Ca2Sn3Zn (space group P1, triclinic); HISS (remark: doubtful: this method may have relaxed the cell to another structure than the given one); electronic density of states near the Fermi level (within about 0.4 eV) 0.301 states/eV per atom
Zr4Ta4AgAu3 (space group I4mm, tetragonal); HSE06; electronic density of states near the Fermi level (within about 0.4 eV) 0.647 states/eV per atom
FeCo2InGa3 (space group C2/m); r2SCAN (remark: doubtful); electronic density of states near the Fermi level (within about 0.4 eV) 0.400 states/eV per atom; spin polarization P close to the Fermi level -44.55 %; highest Γ-point phonon frequency of the simulation cell 313.6 1/cm; highest spin moment of any atom 2.204 Bohr magnetons
Y2CoNiIn4 (space group Amm2); HISS; electronic density of states near the Fermi level (within about 0.4 eV) 0.436 states/eV per atom; YNiIn2–YCoIn2 mixing energy (Cmcm endmembers as reference) -1.639 meV/atom
FeS (space group P4/nmm); r2SCAN; electronic density of states near the Fermi level (within about 0.4 eV) 0.576 states/eV per atom
Hg3Mn3Se4Te2 (space group P3m1, trigonal); HLE17 (remark: not the ground state); electronic density of states near the Fermi level (within about 0.4 eV) 0.037 states/eV per atom; spin polarization P close to the Fermi level 80.60 %; highest spin moment of any atom 4.551 Bohr magnetons
MnBi2O6 (space group P-31m, trigonal); rMS-RPBEl (remark: not the ground state); electronic density of states near the Fermi level (within about 0.4 eV) 0.344 states/eV per atom; spin polarization P close to the Fermi level 1.52 %; highest spin moment of any atom 2.791 Bohr magnetons
TiAg3 (space group P63/mmc, hexagonal); LDA; electronic density of states near the Fermi level (within about 0.4 eV) 1.131 states/eV per atom; spin polarization P close to the Fermi level 4.65 %; highest spin moment of any atom 0.185 Bohr magnetons
Hf3WSe5Te3 (space group P3m1, trigonal); MS2; electronic density of states near the Fermi level (within about 0.4 eV) 0.312 states/eV per atom
VHfNbC3 (space group P-3m1, trigonal); PBEsol; electronic density of states near the Fermi level (within about 0.4 eV) 0.366 states/eV per atom; G_VRH 206.8 GPa; VRH Young's modulus 501.9 GPa; elastic stiffness coefficient c11 555.5 GPa; elastic stiffness coefficient c12 143.9 GPa; elastic stiffness coefficient c13 176.7 GPa
Sr3Li (space group Pm-3m, cubic); PBEsol; electronic density of states near the Fermi level (within about 0.4 eV) 1.077 states/eV per atom; G_VRH 4.76 GPa; VRH Young's modulus 12.63 GPa; highest Γ-point phonon frequency of the simulation cell 171.2 1/cm; ΔE_mix vs. Fm-3m Sr and Fm-3m Li 67.77 meV/atom; Poisson's ratio (Voigt–Reuss–Hill average) 0.327
BaPdZnGa (space group Cm); optPBE-vdW; electronic density of states near the Fermi level (within about 0.4 eV) 0.642 states/eV per atom
Ir2AgAuSn8 (space group I4/mmm, tetragonal), strained +6.75% in shear between [001] and [100]; vdW-DF-cx; electronic density of states near the Fermi level (within about 0.4 eV) 0.444 states/eV per atom
Mg2NiAl3 (space group P63/mmc, hexagonal); HISS+SOC; electronic density of states near the Fermi level (within about 0.4 eV) 0.251 states/eV per atom
ordered In0.5Ga0.5AlBSb3 (space group Cm, monoclinic); HSE06; electronic density of states near the Fermi level (within about 0.4 eV) 0.042 states/eV per atom; InAlBSb3–GaAlBSb3 mixing energy (P3m1 endmembers as reference) 4.372 meV/atom
Si3Sb4 (space group Fd-3m, cubic); LDA; electronic density of states near the Fermi level (within about 0.4 eV) 0.580 states/eV per atom